DFT (r2SCAN) gives MgGeO3 (C2/m) a bulk modulus of 154 GPa. When MgGeO3 (ilmenite structure, R-3) is measured, the bulk modulus is 187 GPa (isothermal, pressure derivative assumed 4, static compression).
DFT (r2SCAN) gives K₂Na₂VMo₃O₁₂(100) surface (#99) a surface energy of 0.87 J/m2.
DFT (r2SCAN) gives HfMoMn₄ (#216) a bulk modulus of 110 GPa.
an optimally tuned hybrid with spin-orbit coupling predicts that BaO (#136) has a calculated band gap of 3.71 eV. In experiments on BaO (Fm-3m), the band gap is 4.2 eV (single crystal).
DFT (r2SCAN) gives Zr₂GeO₂ (#59) a net moment of 0.00 μB/atom.
r2SCAN+rVV10 gives Rb2PdCr2Te2Se2 (Fmm2) a largest atomic moment of 3.37 μB, a magnetisation of 0.00 T and a lead of parallel spins over the best other order of -76 meV per magnetic atom.
DFT (r2SCAN) gives Rb₄Ag₄BrF₁₅ (#8) an energy of formation of -1.85 eV/atom.
DFT (r2SCAN) predicts that ThN (P63/mmc) has a largest atomic moment of 0.13 μB, a magnetisation of 0.00 T, a size of the spin polarisation at Fermi level of 0.00 % and a lead of parallel spins over the best other order of -29 meV per magnetic atom.
DFT (r2SCAN) predicts that Ti₂ReO₆ (#14) has a density of 6.55 g/cm³, an energy above competing phases of 36 meV/atom and a cohesive energy of 6.50 eV/atom.
r2SCAN+U predicts that Mn₂TiO₄ (#74) has a shear modulus of 54 GPa and a Young's modulus of 146 GPa.
DFT (r2SCAN) gives Be₂Mo₂BN₅ (#160) a calculated band gap of 1.46 eV.
DFT (r2SCAN) gives Pt₂WO₅ (#1) an energy of formation of -1.32 eV/atom.